Within GGA-PBEsol, AgV₄Te₈ (I-4m2) is found to have a density of states N(E) averaged over approximately EF ± 0.4 eV of 0.567 states/eV per atom, a spin polarization near the Fermi level of 18.99 % and a max. atomic spin moment ms of 1.585 μB. The (11-20) surface of KRhF6 (R-3) (3.7 Å film) was studied in GGA-PBEsol, where its density of states N(E) averaged over approximately EF ± 0.2 eV equals 0.952 states/eV per atom, its spin polarization near the Fermi level equals -100 % and its max. atomic spin moment ms equals 1.036 μB. Mo₂V₉ (110) (C2/m) (4.0 Å film) was studied in PET-OMAD-S (machine-learned potential), where its surface formation energy equals 2.8 J m⁻². Within HSE, BaSiGe (P2/c) (remark: doubtful: it includes the strain energy of another functional's geometry) is found to have an E_f of -0.5 eV per atom. Within BEEF-vdW, Ag₂Pt₂ScY (Pm) (remark: doubtful: it includes the strain energy of another functional's geometry) is found to have a mixing enthalpy with respect to Cmcm YPtAg and Cmcm ScPtAg of 20.12 meV/atom. Calcium substituting for scandium (site 2 of 4) in Sc₄Sr₃O₉ (R3) (1 in 8) was studied in r2SCAN+D3(BJ), where its net spin magnetic moment per cell equals 1 μB and its max. atomic spin moment ms equals 0.255 μB. Palladium substituting for copper (next to 12 Co, 3 Cu and 1 Nb) in Cu₂Co₈NbTi (Cm) (1 in 6) was studied in r²SCAN (remark: doubtful), where its density of states N(E) averaged over approximately EF ± 0.4 eV equals 0.976 states/eV per atom, its spin polarization near the Fermi level equals -45.19 % and its max. atomic spin moment ms equals 1.977 μB. Within PBEsol+SOC, silver substituting for rhodium (site 2 of 3) in Pt₄Rh₅Ir (P4/mmm) (20% Ag) is found to have a density of states N(E) averaged over approximately EF ± 0.4 eV of 1.266 states/eV per atom. Within HSE, a (100)-oriented slab of Pt₇Mg₃ (about 14 Å thick ({110} on the underlying cubic axes), with Cd for the outermost Mg) is found to have a density of states N(E) averaged over approximately EF ± 0.2 eV of 0.422 states/eV per atom. Within B3PW91, SnGe₆Si (Amm2) is found to have a computed gap between the highest occupied and lowest unoccupied levels of 0.118 eV. Within MACE-MPA-0 (machine-learned potential), zirconium substituting for hafnium in Nb₂HfC₂ (C2/m) (1 in 7) is found to have a ΔE_sub of 0.2 eV. GaPt₂Mg₄Ge (11-20) (P-6m2) (6.5 Å film) was studied in HSE (remark: doubtful: it includes the strain energy of another functional's geometry), where its surface formation energy equals 1.2 J m⁻². Phosphorus substituting for antimony in NaKRbSb (F-43m) (1 in 8) was studied in OFR2 (remark: doubtful: it includes the strain energy of another functional's geometry), where its ΔE_sub equals 1.0 eV. Within DFT-LDA, a neutral vacancy on the nickel sublattice in Ni₂CoMgC (P4/mmm) (30-atom cell) is found to have a density of states N(E) averaged over approximately EF ± 0.4 eV of 0.611 states/eV per atom. Within HSE, HgCs₂ClBr₃ (100) (Immm) (5.4 Å film) is found to have a surface formation energy of 0.1 J m⁻². Ga₂PdPtZr₂ (11-20) (P-6m2) (11.2 Å film) was studied in MACE-MPA-0 (machine-learned potential), where its surface formation energy equals 1.6 J m⁻².